DFT results

| compound | symmetry | case | expt. | theory | remark | result |
|---|---|---|---|---|---|---|
| Y2Pd2Ga3 | C2/m | - | - | rSCAN | - | density of states within about 0.4 eV of the Fermi level 0.547 states/eV per atom |
| Co6Ge2Si | P-62m | - | - | PET-OMat-S (machine-learned potential) | - | elastic constant C44 94.83 GPa; highest zone-centre vibration of the computed cell 377.0 cm⁻¹; Poisson's ratio (Hill average) 0.300; longitudinal speed of sound in a polycrystal 5.830 km/s; transverse speed of sound in a polycrystal 3.117 km/s; elastic Debye temperature 459.5 K |
| In5Ga3P4As4 | P3m1 | Al substitutional on In (AlIn) (site 3 of 5), 1 out of 15 | - | HSE06 | doubtful: it includes the strain energy of another functional's geometry | substitution energy -0.70 eV |
| Hf2VPtSe6Te2 | Pm | - | - | optB88-vdW | - | net magnetic moment 0.11 μB/atom |
| Li2ReBr6 | P-31m | two-dimensional structure, 2 monolayers | - | rVV10 | not the ground state | electron affinity 5.35 eV |
| Ba6IrPt | R-3 | (11-20) face, 7.6 Å slab | - | PBEsol | - | surface energy 0.49 J/m2 |
| La2Cu4AlSn3 | P-4m2 | neutral Al antisite on the La site (AlLa), periodic cell with 30 atoms | - | HISS | - | density of states within about 0.4 eV of the Fermi level 0.290 states/eV per atom |
| β-KP2SbSe6 | - | neutral P vacancy defect (VP) (site 2 of 2), vs. pure elements, 40 atoms/cell | - | MACE-MPA-0 (machine-learned potential) | - | formation energy 1.06 eV |
| LiNbO3-type ZnSnO3 | R3c | Nb substituting for Sn, 25% Nb | undoped ZnSnO3 (R3c): band gap = 3.4 eV | HSE06 | doubtful: the moment doesn't fit the electron count, so bands are partly filled on this k-mesh | theoretical widest gap near the Fermi level 3.546 eV; theoretical gap between filled and empty levels 0.000 eV; net spin moment of the cell 0.778 μB; largest spin moment on one atom 0.578 μB |
| Tl2HgSiTe4 | I-42m | - | - | r2SCAN | - | hole mass (harmonic mean over directions) 0.416 m_e |
| Sr2AgCu3P4 | C222 | - | - | PBEsol | - | density of states within about 0.4 eV of the Fermi level 0.334 states/eV per atom |
| gallium arsenide (GaAs) | - | Ir substitutional on Ga (IrGa), 1 out of 16 | - | r2SCAN | - | substitution energy 2.27 eV |